With r²SCAN+U, we obtain for RaCuFeF7 [C2] an energy of formation of -2.89 eV per atom. With DFT (r2SCAN), we obtain for FeAl2Se3S [P1, No. 1] an energy of formation of -0.88 eV per atom. Calculations on C15H11NO4 [P-1] with r²SCAN+rVV10 yield an energy of formation of -0.28 eV per atom. With DFT (r2SCAN), we obtain for CaIrAl4 [Pmma] an energy of formation of -0.65 eV per atom. With r²SCAN+U+rVV10, we obtain for RbCrSnCl6 [P312, No. 149] an energy of formation of -1.48 eV per atom. With r²SCAN+U, we obtain for MnHfSb2O8 [Cmmm] an energy of formation of -2.29 eV per atom. Calculations on ScZn2Al [Cmcm, No. 63] with DFT (r2SCAN) yield an energy of formation of -0.36 eV per atom. With DFT (r2SCAN), we obtain for NiIrPt2 [Cmmm, No. 65] an energy of formation of -0.05 eV per atom. Calculations on CsGdZnS3 [Cmcm, No. 63] with r²SCAN+rVV10 yield an energy of formation of -1.76 eV per atom. Calculations on Na3SbO3 [I-43m, No. 217] with DFT (r2SCAN) yield an energy of formation of -1.70 eV per atom. With r²SCAN+U, we obtain for LiPbPuBr6 [P-31c] an energy of formation of -1.61 eV per atom. With r²SCAN+rVV10, we obtain for Tl2HfCl2F4 [C2/m] an energy of formation of -2.72 eV per atom. With r²SCAN+rVV10, we obtain for C13H23N3O3 [P1, No. 1] an energy of formation of -0.29 eV per atom. With r²SCAN+rVV10, we obtain for BaAgBiCl6 [P-31c] an energy of formation of -1.63 eV per atom. Calculations on PdSnS [P213, No. 198] with DFT (r2SCAN) yield an energy of formation of -0.54 eV per atom. With DFT (r2SCAN), we obtain for NbVW [P4/nmm] an energy of formation of 0.00 eV per atom. Calculations on Tl2CdCl4 [Pbam, No. 55] with r²SCAN+rVV10 yield an energy of formation of -1.32 eV per atom. Calculations on Ra4IrI4 [C2/m, No. 12] with r²SCAN+rVV10 yield an energy of formation of -1.36 eV per atom. With DFT (r2SCAN), we obtain for Ca3Mg9Rh2 [Immm] an energy of formation of -0.15 eV per atom. With r²SCAN+rVV10, we obtain for C12H11ClN4O [P-1] an energy of formation of -0.13 eV per atom. With DFT (r2SCAN), we obtain for Ca2CuSn2 [C2/m, No. 12] an energy of formation of -0.60 eV per atom. With r²SCAN+rVV10, we obtain for Rb2CeNpS6 [Fm-3m, No. 225] an energy of formation of -1.56 eV per atom. Calculations on Li2CeCoH8 [P-3m1, No. 164] with DFT (r2SCAN) yield an energy of formation of -0.46 eV per atom. Calculations on CaMg2Zn9 [R-3m, No. 166] with DFT (r2SCAN) yield an energy of formation of -0.22 eV per atom. With DFT (r2SCAN), we obtain for MgPdPtAu [Pmmm, No. 47] an energy of formation of -0.55 eV per atom. Calculations on Se (selenium) [C2/m, No. 12] with r²SCAN+rVV10 yield an energy of formation of 0.09 eV per atom. As measured, Se (amorphous) has a formation enthalpy of 5 kJ/mol, or 0.052 eV/atom (relative to trigonal Se). With DFT (r2SCAN), we obtain for Pd6Cu2Ge [C2/m] an energy of formation of -0.22 eV per atom. Calculations on HgInSBr [P3m1, No. 156] with r²SCAN+rVV10 yield an energy of formation of -0.59 eV per atom. With DFT (r2SCAN), we obtain for PdSn5 [I4/mcm, No. 140] an energy of formation of -0.01 eV per atom. With r²SCAN+rVV10, we obtain for C24H34N2O12 [P-1, No. 2] an energy of formation of -0.45 eV per atom. With r²SCAN+rVV10, we obtain for K2NiTe2 [Immm, No. 71] an energy of formation of -0.78 eV per atom. Calculations on KPbPaS4 [Imma, No. 74] with r²SCAN+rVV10 yield an energy of formation of -1.42 eV per atom.